Simulation summary

WC predicts that BeZnGe2As4 [I-4] has a theoretical lowest direct bandgap of 0.714 eV. PBEsol gives LiFeO3 [R-3] a polycrystalline longitudinal sound velocity of 6.266 km s⁻¹, a polycrystalline transverse sound velocity of 3.338 km s⁻¹ and an elastic Debye temperature θ_D of 530.1 K.